Q: What does rev-vdW-DF2 give for N in place of one Ta atom 0.6 Å below the N-terminated ε-TaN(10-11) surface (N moves off-site on relaxation) (remark: this method missed its lab check on pure metals; metastable, as the impurity lies over 1 eV lower away from the site; reference state: metastable, as a structure with a displaced host atom lies over 1 eV lower)?
A: The segregation energy ΔE_seg referenced to a like site 3.7 Å beneath the surface (negative values favour this site) is -3.83 eV.

Task: estimate the HSE06 on r²SCAN geometries result for tin at a substitutional silicon site at the extrinsic stacking fault on the (111) plane in CSi (F-43m) (defect charge of 0) (remark: not checked against measurements).
Answer: ΔE_seg (site adjacent to the fault plane, nearest position, negative = segregation favored) 0.006 eV and ΔE_seg (most favorable site near the fault, negative = segregation favored) -0.040 eV

Q: What does DFT-r2SCAN give for Ni substituting for Ru at the (10-12) coherent twin boundary in Ru (P6_3/mmc) (remark: not checked against measurements; the reference site may not be converged)?
A: The segregation energy E_seg at the fault-plane site with the smaller atomic volume, negative if segregation is favourable is -0.480 eV.

Task: estimate the r²SCAN+rVV10 on rescaled rev-vdW-DF2 geometries result for B in place of one Co atom 0.9 Å below the Co/Si-terminated CoSi(100) surface (B relaxes off the site) (remark: the same calculation in rev-vdW-DF2 missed its lab check on pure metals; the slab may have a lower magnetic state).
Answer: segregation energy ΔE_seg referenced to a like site 4.3 Å beneath the surface (negative values favour this site) -1.19 eV

Q: What does PBEsol on r²SCAN geometries give for Sn replacing Pt at the peak of the γ-surface path for a 1/6[11-2] displacement on (111) in Pt (Fm-3m) (remark: not checked against measurements)?
A: The ΔE_seg (site adjacent to the fault plane, nearest position, negative = segregation favored) is -0.153 eV.

Q: What does RPBE on r²SCAN geometries give for Hf substituting for Ir at the (110) antiphase boundary in IrAl intermetallic (Pm-3m) (displacement vector 1/2[1-11], after lateral displacement from the ideal structure) (remark: not checked against measurements)?
A: The ΔE_seg (site adjacent to the fault plane, nearest position, negative = segregation favored) is -1.555 eV.

Task: estimate the PBEsol on rescaled r²SCAN geometries (VASP) result for B substituting for Al at an intrinsic stacking fault (ISF) on (111) in AlSb (aluminum antimonide) (F-43m) (defect charge of 0) (remark: not checked against measurements).
Answer: ΔE_seg (site adjacent to the fault plane, nearest position, negative = segregation favored) 0.026 eV and ΔE_seg (most favorable site near the fault, negative = segregation favored) -0.008 eV

Q: What does HSE06 on r²SCAN geometries (VASP) give for interstitial Pd at the intrinsic stacking fault on (111) in Ge (Fd-3m) (charge 0) (remark: not checked against measurements; the reference site may not be converged)?
A: The defect–fault interaction energy at the energetically preferred fault site, negative if attractive is -0.185 eV.